{"compound": "gaseous SiH3F", "system": "name: fluorosilane", "method": "ωB97X-D3(BJ)", "zero-point energy EZP [eV]": 0.751, "smallest harmonic wavenumber [cm⁻¹]": 727, "highest harmonic frequency [cm⁻¹]": 2280}
{"compound": "gaseous Ir(thd)(CO)", "system": "name: carbonyl(2,2,6,6-tetramethyl-3,5-heptanedionato)iridium", "method": "ωB97X-D3(BJ)", "zero-point energy EZP [eV]": 8.004}
{"compound": "gaseous Bi(SiH3)2", "system": "name: bis(silyl)bismuth", "method": "ωB97X-D3(BJ)", "zero-point energy EZP [eV]": 1.354}
{"compound": "gaseous Ag(CNMe)", "system": "name: (methyl isocyanide)silver", "method": "ωB97X-D3(BJ)", "zero-point energy EZP [eV]": 1.257, "smallest harmonic wavenumber [cm⁻¹]": 27, "highest harmonic frequency [cm⁻¹]": 3178}
{"compound": "gaseous WCl2Br2⁺", "system": "doublet, cation of: dibromodichlorotungsten", "method": "ωB97X-D3(BJ)", "zero-point energy EZP [eV]": 0.129, "smallest harmonic wavenumber [cm⁻¹]": 62, "highest harmonic frequency [cm⁻¹]": 488}
{"compound": "gaseous CoO", "system": "name: cobalt monoxide", "method": "ωB97X-D3(BJ)", "zero-point energy EZP [eV]": 0.058, "ωe [cm⁻¹]": 937}
{"compound": "gaseous Hf(OtBu)2", "system": "name: bis(tert-butoxo)hafnium", "method": "ωB97X-D3(BJ)", "zero-point energy EZP [eV]": 6.863}
{"compound": "gaseous FeI2(CO)3⁺", "system": "doublet, rearranged, cation of: tricarbonyldiiodoiron", "method": "ωB97X-D3(BJ)", "remark": "a ground state's spin is unsure; lacks the spin-orbit correction", "zero-point energy EZP [eV]": 0.692}
{"compound": "gaseous ZnH(vinyl)⁻", "system": "doublet, anion of: hydrido(vinyl)zinc", "method": "ωB97X-D3(BJ)", "remark": "more diffuse functions might bind the anion more; the ion is at best metastable", "zero-point energy EZP [eV]": 1.224, "smallest harmonic wavenumber [cm⁻¹]": 110, "highest harmonic frequency [cm⁻¹]": 3139}
{"compound": "gaseous HfCl2(OtBu)", "system": "name: (tert-butoxo)dichlorohafnium", "method": "ωB97X-D3(BJ)", "zero-point energy EZP [eV]": 3.490}
{"compound": "gaseous MoHF3⁺", "system": "doublet, cation of: trifluorohydridomolybdenum", "method": "ωB97X-D3(BJ)", "zero-point energy EZP [eV]": 0.377, "smallest harmonic wavenumber [cm⁻¹]": 47, "highest harmonic frequency [cm⁻¹]": 2132}
{"compound": "gaseous SnMeBr2⁻", "system": "singlet, anion of: dibromo(methyl)tin", "method": "ωB97X-D3(BJ)", "zero-point energy EZP [eV]": 0.998, "smallest harmonic wavenumber [cm⁻¹]": 62, "highest harmonic frequency [cm⁻¹]": 3151}
{"compound": "gaseous CF⁺", "system": "singlet, cation of: carbon monofluoride", "method": "ωB97X-D3(BJ)", "zero-point energy EZP [eV]": 0.112, "ωe [cm⁻¹]": 1807}
{"compound": "gaseous CH3Br", "system": "name: bromomethane", "method": "ωB97X-D3(BJ)", "zero-point energy EZP [eV]": 1.022, "smallest harmonic wavenumber [cm⁻¹]": 649, "highest harmonic frequency [cm⁻¹]": 3217}
{"compound": "gaseous SbBr3", "system": "name: antimony tribromide", "method": "ωB97X-D3(BJ)", "zero-point energy EZP [eV]": 0.067}
{"compound": "gaseous ZrCl(OH)⁺", "system": "doublet, cation of: chloro(hydroxo)zirconium", "method": "ωB97X-D3(BJ)", "zero-point energy EZP [eV]": 0.384}